First-principles data

Compound	Symmetry	System	Functional	Remark	Result	observed
β-gallium(III) nitride	-	(110) slab, 4.8 Å film	HSE06@PBE	-	calculated bandgap energy 2.3 eV	bulk GaN (cubic, F-43m): band gap 3.3 eV
Pb2ZrNbO6	P4/m, tetragonal	-	MACE-MPA-0 (machine-learned potential)	-	elastic stiffness constant C44 39.35 GPa; ω_max(Γ) of the simulation cell 582.9 1/cm; Poisson's ratio from the Hill-averaged bulk and shear moduli 0.348; polycrystalline longitudinal elastic wave velocity vl 5.128 km s⁻¹; isotropic aggregate VS 2.474 km s⁻¹; Debye temperature from elastic wave velocities 341.5 K	-
Ba3B6SnGeO16	P1, triclinic	-	HSE06 hybrid DFT	doubtful: it includes the strain energy of another functional's geometry	ΔE_mix vs. P-1 Ba3B6Ge2O16 and P-1 Ba3B6Sn2O16 7.335 meV atom⁻¹	-
KSbSe2	P2/c, monoclinic	(001) slab, 6.3 Å film	HSE06@PBE	-	EA 3.6 eV	-
W3MoS8	Pmm2	neutral S vacancy (site 1 of 4), 24-atom cell, from the pure elements	PBE+D3(BJ)	-	E_form 3.5 eV	-
HgTiN2	P3m1, trigonal	silicon atom occupying a nitrogen lattice site (Si_N) (4-fold site), 1 in 18	DFT-LDA	-	net spin magnetisation per cell 0.971 μB; highest spin magnetic moment among all atomic sites 0.269 μB	-
CuAu-ordered AlGaN2	P-4m2, tetragonal	-	rSCAN	doubtful: it includes the strain energy of another functional's geometry	ΔE_mix vs. F-43m GaN and F-43m AlN 0.515 meV atom⁻¹	-
Hf4SSe6Te	Pm, monoclinic	-	LAK	-	calculated HOMO-LUMO gap 0.000 eV	-
Sc5AlN6	C2/m, monoclinic	(100) slab, 6.6 Å film	r2SCAN meta-GGA	-	EA 2.5 eV	-
Y5In3O12	P1, triclinic	-	MACE-MPA-0 (machine-learned potential)	-	volume 14 Å^3/atom	-
TiO2	-	(001) film, about 9 Å thick, with Se for the outermost O	DFT-LDA	-	EA 5.1 eV	-
Ni2SbTe2	P63/mmc, hexagonal	-	DFT-LDA	-	electronic density of states near the Fermi level (within about 0.2 eV) 0.522 states/eV per atom	-
c-silicon	-	substitutional phosphorus atom (P_Si), 3.12% P	DFT (PBE)	-	calculated maximum gap around the Fermi energy 0.592 eV; calculated HOMO-LUMO gap 0.000 eV	undoped Si (cubic, Fd-3m): band gap 1.12 eV (298 K)
Hf2SnS6	-	2D slab	HSE06 hybrid DFT	-	calculated maximum gap around the Fermi energy 1.990 eV; calculated HOMO-LUMO gap 1.990 eV	-
ZrOSe	P4/nmm	-	HSE06@PBE	-	calculated bandgap energy 1.6 eV	-
MnP-type nickel monosilicide	Pnma, orthorhombic	(100) slab, 7.8 Å film	DFT (PBE)	-	electronic density of states near the Fermi level (within about 0.2 eV) 0.564 states/eV per atom	-